First-principles data

We ran r2SCAN+U on the (110) surface of tetragonal Sr2MnO4 (I4/mmm) (terminated by a half-occupied layer of O, with Sr2MnO2 beneath) and found that its surface formation energy is 1.15 J/m².
We ran DFT (r2SCAN) on the (010) surface of Bi2Mo3O12 (P21/c) (ending in O over 5 O) and found that its surface formation energy is 0.28 J/m².
When the (100) surface of cubic NaBa2OsO6 (Fm-3m) (terminated by a half-occupied layer of Ba, with O beneath) is calculated with DFT (r2SCAN), the surface formation energy is 0.96 J/m².
When the (010) surface of SbPO4 (P21/m) (ending in O over SbPO2) is calculated with r2SCAN+rVV10, the surface formation energy is 0.67 J/m².
When the (011) surface of Mn3(AsO4)2 (P21/c) (ending in half a plane of O over Mn, half a plane of O and As) is calculated with r2SCAN+U, the surface formation energy is 0.52 J/m².
When the (100) surface of tetragonal YHfAu4 (P4/mmm) (terminated by a half-occupied layer of YAu2, with HfAu2 beneath) is calculated with DFT (r2SCAN), the surface formation energy is 1.64 J/m².
We ran DFT (r2SCAN) on the (110) surface of cubic Laves phase YCo2 (Fd-3m) (terminated by a half-occupied layer of Co, with YCo beneath) and found that its surface formation energy is 1.56 J/m².
We ran DFT (r2SCAN) on the (10-12) surface of Ba3O2S (P-3m1) (ending in Ba over O) and found that its surface formation energy is 0.33 J/m².